Compound & Symmetry & Functional & Remark & Magnetic moment [μB per atom] \\
\hline
Zn2GeSe4 & I-42m & r²SCAN+rVV10 & - & 0.0 \\
KBi2InO6 & R3 & DFT-r2SCAN & - & 0.0 \\
K$_{3}$NaW$_{2}$O$_{8}$ & P-3m1 & DFT-r2SCAN & - & 0.0 \\
BaLaIn$_{2}$ & Imm2 & DFT-r2SCAN & - & 0.0 \\
Th$_{2}$TiIr$_{3}$Al$_{8}$ & Cmcm & DFT-r2SCAN & the magnetic order is undecided & 0.1 \\
YB$_{6}$ & Pm-3m & DFT-r2SCAN & - & 0.0 \\
Tm$_{3}$Ga$_{2}$Ge$_{3}$ & Cmcm & DFT-r2SCAN & 4f moments left out & 0.0 \\
CaZr(BO$_{3}$)$_{2}$ & R-3 & r²SCAN+rVV10 & - & 0.0 \\
SbTe3 & P-3m1 & optB86b-vdW & - & 0.0 \\
Hf$_{3}$BN & R-3m & DFT-r2SCAN & - & 0.0 \\
MnPdSi & P-62m & DFT-r2SCAN & - & 0.0 \\
MgCdAs$_{4}$ & F222 & DFT-HSE06 & - & 0.0 \\
Cs$_{4}$PbO$_{3}$ & P2$_{1}$ & r²SCAN+rVV10 & - & 0.0 \\
TaO(PO$_{4}$) & Pnma & DFT-r2SCAN & - & 0.0 \\
BaMn$_{2}$Sb$_{2}$ & P-3m1 & DFT-r2SCAN & - & 0.0 \\
B2 TiFe & - & DFT-r2SCAN & - & 0.0 \\